First-principles data

crystal  space group  theory  result
tetragonal MoMnPt6  P4/mmm, no. 123  r2SCAN  shortest Mo–Pt bond length 2.75 angstrom; NN Pt–Pt separation 2.75 angstrom; shortest Mn–Pt bond length 2.78 angstrom
triclinic CuAsO2  P-1, no. 2  r²SCAN+rVV10  shortest As–O bond length 1.80 angstrom; shortest Cu–O bond length 1.84 angstrom
monoclinic LiTl2LaBr6  P21/c, no. 14  r²SCAN+rVV10  shortest Li–Br bond length 2.71 angstrom; shortest La–Br bond length 2.92 angstrom; shortest Tl–Br bond length 3.28 angstrom
hexagonal Hf2Ta2Al3  P6/mmm, no. 191  r2SCAN  NN Ta–Ta separation 2.51 angstrom; NN Al–Al separation 2.60 angstrom; NN Hf–Hf separation 3.00 angstrom
tetragonal Cs3IrBr7  P4/mbm, no. 127  r²SCAN+rVV10  shortest Ir–Br bond length 2.46 angstrom; shortest Cs–Br bond length 3.56 angstrom
cubic MgTiPtCu  F-43m, no. 216  r2SCAN  shortest Mg–Cu bond length 2.69 angstrom; shortest Ti–Pt bond length 2.69 angstrom
cubic K4Cu3CdF12  Im-3m, no. 229  r²SCAN+U  shortest Cu–F bond length 1.92 angstrom; shortest Cd–F bond length 2.19 angstrom; shortest K–F bond length 2.91 angstrom
LaMg2Ga  Cmcm  r2SCAN  shortest Mg–Ga bond length 2.84 angstrom; shortest La–Ga bond length 3.21 angstrom
monoclinic C21H15FO  C2, no. 5  r²SCAN+rVV10  shortest H–O bond length 0.98 angstrom; shortest C–H bond length 1.08 angstrom; shortest C–F bond length 1.36 angstrom; NN C–C separation 1.37 angstrom
tetragonal Au5ZnBi  P4/mmm, no. 123  r2SCAN  NN Au–Au separation 2.82 angstrom; shortest Au–Zn bond length 2.82 angstrom; shortest Au–Bi bond length 3.05 angstrom
tetragonal MgZr2Ga  P4/mmm, no. 123  r2SCAN  shortest Mg–Zr bond length 3.03 angstrom; shortest Zr–Ga bond length 3.03 angstrom
monoclinic FeGe2F6  C2/c, no. 15  r²SCAN+U+rVV10  shortest Ge–F bond length 1.88 angstrom; shortest Fe–F bond length 2.06 angstrom